V4CuAgGa2 (Pm, monoclinic)
functional: MACE-MPA-0 (machine-learned potential)
polycrystalline transverse sound velocity: 2.244 km/s
θD from elastic constants: 311.2 K

Zr2Nb2BiSb (Cmcm, orthorhombic)
functional: PET-OMat-S (machine-learned potential)
polycrystalline transverse sound velocity: 1.671 km/s
θD from elastic constants: 200.8 K

Hg2Mg3STe2Se2 (Pm, monoclinic)
functional: MACE-MPA-0 (machine-learned potential)
polycrystalline transverse sound velocity: 1.719 km/s
θD from elastic constants: 183.1 K

La4In3GaO12 (P-1)
functional: SevenNet-l3i5 (machine-learned potential)
polycrystalline transverse sound velocity: 2.855 km/s
θD from elastic constants: 395.8 K

Y6Cu6TeSe2 (P-62m, hexagonal)
functional: PET-OMAD-S (machine-learned potential)
polycrystalline transverse sound velocity: 2.072 km/s
θD from elastic constants: 249.7 K

BaSrPt2Te2 (Imm2)
functional: PET-MAD-S 1.6+D3(BJ) (machine-learned potential)
polycrystalline transverse sound velocity: 1.780 km/s
θD from elastic constants: 196.5 K

LuPd3Au (Cm)
functional: PET-OMat-S (machine-learned potential)
polycrystalline transverse sound velocity: 1.738 km/s
θD from elastic constants: 225.2 K

Ta2Ir5RuSi4 (I4/mmm)
functional: MACE-MPA-0 (machine-learned potential)
polycrystalline transverse sound velocity: 2.622 km/s
θD from elastic constants: 364.8 K

MoCo3Si3Ge (P1)
functional: PET-OMat-S (machine-learned potential)
polycrystalline transverse sound velocity: 3.326 km/s
θD from elastic constants: 477.1 K

Ge5Si (P21/m)
functional: PBEsol
polycrystalline transverse sound velocity: 3.268 km/s
θD from elastic constants: 382.3 K

Pd3PtNi6 (Pm, monoclinic)
functional: EAM (force field)
polycrystalline transverse sound velocity: 2.061 km/s
θD from elastic constants: 297.5 K

Co3Ni2AgAl15 (Cm)
functional: MACE-MPA-0 (machine-learned potential)
polycrystalline transverse sound velocity: 2.987 km/s
θD from elastic constants: 408.8 K

YNbN2O (Pmc2_1, orthorhombic)
functional: PBEsol
polycrystalline transverse sound velocity: 3.390 km/s
θD from elastic constants: 483.9 K

RbYTlInI6 (R3, rhombohedral)
functional: PBEsol
polycrystalline transverse sound velocity: 0.715 km/s
θD from elastic constants: 67.45 K

Pb2ZrSnO6 (R3, rhombohedral)
functional: MACE-MPA-0 (machine-learned potential)
polycrystalline transverse sound velocity: 2.517 km/s
θD from elastic constants: 342.1 K

Ta3Mo3C5N (P2, monoclinic)
functional: PET-OMAD-S (machine-learned potential)
polycrystalline transverse sound velocity: 3.970 km/s
θD from elastic constants: 596.8 K